Simulation summary

## 3-atom Nb cluster on clean W2N(001) in the tetragonal β-Mo2N structure type, most stable configuration found, no reaction with the surface
RPBE results
remark: the same calculation in r2SCAN+rVV10 missed its lab check; rests on an intact structure that is metastable against reacting with the surface; the surface is metastable, as it has a lower form
average adatom–adatom binding energy per atom of the cluster, isolated-adatom reference (positive = attractive): 0.43 eV
E_(N−1) + E1 − EN (adsorbed clusters and isolated adatom): 0.77 eV
energy per metal atom referenced to the bulk phase of the metal: 0.92 eV
average binding energy per atom of the supported cluster, free-atom reference (positive = bound): 5.47 eV

## polar orthorhombic (Pca21) ZrO2 with Sr on 6.25% of the cation sites and W on 6.25% of the cation sites, 0 GPa, Zr28Sr2W2O64 quasirandom supercell, single configuration
r²SCAN+rVV10 results
average Born effective charge of Sr: 2.64 e
average Born effective charge of Zr: 5.40 e
average Born effective charge of W: 6.73 e
average Born effective charge of O: -2.66 e

## interstitial Li near the interface of HfO2/SiO2 on Si(001) (model 2), 2.3 Å into the amorphous SiO2 from interface 3, the second interface of SiO2 with HfO2, bonded to 2 O at charge +1
TASK results
remark: one site in one model; shallow levels aren't counted
stable charge state throughout the Si band gap: 1 e

## hydroxylated monoclinic ZrO2(-111), with 4.5 bridging OH per nm², Co atom (in C12H10Co2O6; bonded to 4 C and Co, and to O of the surface) of reacted dicobalt hexacarbonyl tert-butylacetylene (rearranged), coverage 0.75 per nm²
PBEsol ΔSCF on r²SCAN+rVV10 geometries results
remark: its lab check passed, but had no case like this; its calibration, in a metal, may not carry over; other products may be lower; less sure for a transition metal in a compound
binding energy Eb of the cobalt 2p3/2 level with respect to the vacuum level of the surface without adsorbates (calibrated to one measured line): 785.91 eV